[DFT (r2SCAN)] LiAg3Ru2O6 (space group C2/m), (010) surface, 13.3 Å film: mean distance to the nearest neighbour = 1.981 Å, distance between the film's outermost nuclei = 13.29 Å, shortest distance between two atoms = 1.770 Å
[DFT (PBEsol)] PuIn (space group P4/mmm), (110) surface, 11.0 Å film: mean distance to the nearest neighbour = 3.086 Å, distance between the film's outermost nuclei = 8.863 Å, shortest distance between two atoms = 3.042 Å
[hybrid DFT (HSE06)] trigonal CdZn₂S₃(101̄0) (space group P31m), t_film = 17.5 Å: mean distance to the nearest neighbour = 2.356 Å, distance between the film's outermost nuclei = 16.04 Å, shortest distance between two atoms = 2.261 Å
[HSE06+D3] monoclinic ScSbSeTe₂ (space group C2/m), 2D form, 2-layer: mean distance to the nearest neighbour = 2.756 Å, height between the outermost atoms = 17.05 Å, mean spacing of the layers = 10.16 Å
[DFT (PBEsol)] tetragonal ZrTi₄Co(110) (space group P4/mmm), t_film = 8.3 Å: mean distance to the nearest neighbour = 2.602 Å, distance between the film's outermost nuclei = 6.505 Å, shortest distance between two atoms = 2.396 Å
[DFT (r2SCAN)] Ti2InAl (space group P4/mmm), (110) surface, 4.1 Å film: mean distance to the nearest neighbour = 2.794 Å, distance between the film's outermost nuclei = 2.333 Å, shortest distance between two atoms = 2.730 Å
[DFT (r2SCAN)] tetragonal Hf₅Fe₄Pd(101) (space group P4/mmm), t_film = 12.1 Å: mean distance to the nearest neighbour = 2.607 Å, distance between the film's outermost nuclei = 11.15 Å, shortest distance between two atoms = 2.445 Å
[DFT (r2SCAN)] TaCu5 (space group P4/mmm), (101) surface, 10.5 Å film: mean distance to the nearest neighbour = 2.494 Å, distance between the film's outermost nuclei = 9.393 Å, shortest distance between two atoms = 2.406 Å